Calculated properties

According to transition-state theory on ωB97M-V//r2SCAN+rVV10, methoxo(methyl)bis(methylcyclopentadienyl)hafnium adsorbed on a full inhibitor layer of (dimethylamino)trimethylsilane (bound by SiMe3(NMe2) + H* → SiC3H9* + C2H7N; 2.8 per nm²) on amorphous SiO2 with 4.1 OH per nm² (1.45 nm² cell) (remark: not checked against measurements; one patch of a glass that a learned potential made; the slab has a lower form; with estimated vibrations) has a log10 of the rate constant of molecular desorption in s⁻¹ (150 °C) of 10.0, a log10 of the rate constant of molecular desorption in s⁻¹ (250 °C) of 11.7 and a log10 of the rate constant of molecular desorption in s⁻¹ (350 °C) of 12.8.